Calculated properties

Calculations on Lu$_{2}$Se [P6$_{3}$/mmc, hexagonal] with r2SCAN meta-GGA yield a shear modulus of 46 GPa and a Young's modulus of 111 GPa.

Calculations on Ga$_{2}$Mg$_{3}$Y [Immm, orthorhombic] with r2SCAN meta-GGA yield a shear modulus of 36 GPa and a Young's modulus of 89 GPa.

Calculations on MgCu$_{2}$GeTe$_{4}$ [I$\bar{4}$2m, tetragonal] with r2SCAN+rVV10 yield a shear modulus of 21 GPa and a Young's modulus of 56 GPa.

With r2SCAN meta-GGA, we obtain for Lu2In [P63/mmc] a shear modulus of 36 GPa and a Young's modulus of 91 GPa.

Calculations on Ag$_{2}$GeTeS$_{2}$ [Cc, monoclinic] with r2SCAN+rVV10 yield a shear modulus of 12 GPa and a Young's modulus of 34 GPa.

With r2SCAN meta-GGA, we obtain for In$_{3}$PS$_{3}$ [Cmc2$_{1}$, orthorhombic] a shear modulus of 20 GPa and a Young's modulus of 50 GPa.

Calculations on Ba$_{3}$Mn$_{2}$O$_{8}$ (barium hypomanganate) [R$\bar{3}$m, rhombohedral] with r2SCAN meta-GGA yield a shear modulus of 35 GPa and a Young's modulus of 91 GPa.

With r2SCAN+rVV10, we obtain for SrHfSiO5 [C2/c] a shear modulus of 49 GPa and a Young's modulus of 130 GPa.

Calculations on InCu$_{2}$S$_{3}$ [Cc, monoclinic] with r2SCAN+rVV10 yield a shear modulus of 24 GPa and a Young's modulus of 66 GPa.

Calculations on TiCu$_{3}$O$_{4}$ [P2/m, monoclinic] with r2SCAN+U yield a shear modulus of 41 GPa and a Young's modulus of 113 GPa.

With r2SCAN meta-GGA, we obtain for ordered Mg$_{0.4}$Cd$_{0.2}$Zn$_{0.4}$S [Cmc2$_{1}$, orthorhombic] a shear modulus of 24 GPa and a Young's modulus of 65 GPa.

Calculations on Zr2AlN [P63/mmc] with DFT (PBEsol) yield a shear modulus of 101 GPa and a Young's modulus of 247 GPa.

Calculations on La2AlGe2 [C2/c] with r2SCAN+rVV10 yield a shear modulus of 45 GPa and a Young's modulus of 113 GPa.

With r2SCAN meta-GGA, we obtain for NiZrSb [Pnma, orthorhombic] a shear modulus of 59 GPa and a Young's modulus of 156 GPa.

Calculations on Cs3KHg2F9 [P-3m1] with r2SCAN+rVV10 yield a shear modulus of 15 GPa and a Young's modulus of 41 GPa.

With r2SCAN meta-GGA, we obtain for Ir$_{2}$Mg$_{3}$P$_{2}$ [C2/m, monoclinic] a shear modulus of 41 GPa and a Young's modulus of 106 GPa.